Calculated properties

According to rev-vdW-DF2, InGa5N6 (space group R3) (+0.8% biaxial strain in the (11-20) plane) has a m_e* of 0.11 m_e.
At the r²SCAN level, PbCsI3 (space group Pm-3m) shows a m_e* of 0.18 m_e.
According to GGA-PBE, ordered AlAs0.25Sb0.75 (space group P3m1) (remark: doubtful: the gap is so narrow that the bands may be inverted) has a m_e* of 0.09 m_e.
At the WC level, ordered YSc0.5Ga0.5N2 (space group R-3m) shows a m_e* of 0.32 m_e.
According to GGA-PBE, Sn3SiO8 (space group Cmmm) (+3% uniaxial strain along [001], other dimensions held) has a m_e* of 0.16 m_e.
According to GGA-PBEsol, Al3In2Sc2N7 (space group Cm) ((001) biaxial strain, ε = -1.5%) (remark: doubtful: the cells may differ in a second way, such as a distortion that only some of them made, so their differences needn't come from the stated change) has a m_e* of 0.29 m_e.
According to LDA, Al2GaN3 (space group Immm) (+1.6% strain along [100], no Poisson relaxation) has a m_e* of 0.37 m_e.
At the PBE+D3 level, Ba3Ge2 (space group P43212) shows a m_e* of 0.70 m_e.
According to rVV10, ordered Ga0.75Al0.25N (space group R-3m) ((0001) biaxial strain, ε = +0.75%) has a m_e* of 0.25 m_e.
According to vdW-DF2, ordered Mg0.25Zn0.75Se (space group Cm) has a m_e* of 0.09 m_e.
At the GGA-PBEsol level, cubic In2Ge2O7 ((001) biaxial strain, ε = +1.2%) shows a m_e* of 0.17 m_e.
At the rev-vdW-DF2 level, Sn2OH2 (space group C2/m) (+1.5% biaxial strain in the (010) plane, other dimensions held) shows a m_e* of 0.71 m_e.